DFT (r2SCAN) run on RhCoLa2O6 (R-3) finished: largest spin moment on one atom = 2.803 μB
HSEsol run on Sn2Sr6O (P21/c), neutral Sr-site vacancy (site 2 of 3), supercell of 36 atoms finished: largest spin moment on one atom = 0.030 μB